Calculated properties

[PBEsol on r2SCAN+rVV10 geometries] free-standing TiO2(001) thin film (rutile, P42/mnm, 10 cation layers), (2×2) surface cell, 4 × (O → NH) substitution per face per 84 Å² (remark: not checked against measurements; these methods wrongly put other TiO2 phases below rutile): energy relative to the bulk rutile (P42/mnm) phase and free NH3 and H2O at 0 K = 531.5 meV per cation